Calculated properties

| Compound | Theory | Remark | Result | experiment |
|---|---|---|---|---|
| LiI(100) (Fm-3m)/PbZrO3(001) (Pbam) | r2SCAN+rVV10 with HSE06 band edges | - | hole barrier from LiI into PbZrO3 0.985 eV; electron barrier from PbZrO3 into LiI 2.42 eV | - |
| LaOCl(001) (P4/nmm)/PrOI(001) (P4/nmm), fit 2 | r2SCAN+rVV10 with HSE06 band edges | 4f levels left out | hole barrier from LaOCl into PrOI -1.15 eV; electron barrier from PrOI into LaOCl 0.133 eV | - |
| CaO(100) (Fm-3m)/Ba3SiO5(110) (I4/mcm) | r2SCAN+rVV10 with HSE06 band edges | - | hole barrier from CaO into Ba3SiO5 -0.323 eV; electron barrier from Ba3SiO5 into CaO 0.0495 eV | - |
| AlInP2(112) (P-4m2) [zincblende (110)]/Lu2O3(110) (Ia-3) | r2SCAN+rVV10 with HSE06 band edges | - | hole barrier from AlInP2 into Lu2O3 1.67 eV; electron barrier from Lu2O3 into AlInP2 -1.86 eV | - |
| ZnS(100) (F-43m)/SiO2(001) (I-42d), fit 2 | r2SCAN+rVV10 with HSE06 band edges | - | hole barrier from ZnS into SiO2 2.11 eV; electron barrier from SiO2 into ZnS -2.31 eV | the interface of SiO2 with ZnS: valence band offset = 2.8 eV (ZnS's edge is the higher, (111) face) |
| Sr2Ge(001) (Pnma)/HfS2(0001) (P-3m1) | r2SCAN+rVV10 with HSE06 band edges | - | hole barrier from Sr2Ge into HfS2 1.46 eV; electron barrier from HfS2 into Sr2Ge 0.394 eV | - |
| CaWO4(001) (I41/a)/KPrO2(10-14) (R-3m) | r2SCAN+rVV10 with HSE06 band edges | 4f levels left out | hole barrier from CaWO4 into KPrO2 -2.17 eV; electron barrier from KPrO2 into CaWO4 -1.62 eV | - |
| InSb(100) (F-43m)/CuNbO3(110) (C2/m) | r2SCAN+rVV10 with HSE06 band edges | - | hole barrier from InSb into CuNbO3 1.95 eV; electron barrier from CuNbO3 into InSb -0.207 eV | - |